[HSE06 ΔSCF] amorphous SiO2 on β-Ga2O3(010), Si atom (bonded to 4 O at 1.60 to 1.63 Å; 5.1 Å into the amorphous SiO2 from the interface) in a stack (remark: atoms' shifts narrowly missed their lab check; one small model of the interface; the frozen core made Si's shifts 12% too large in test molecules): core-level Si 2p binding-energy shift (relative to the mean line inside the amorphous SiO2) = 0.17 eV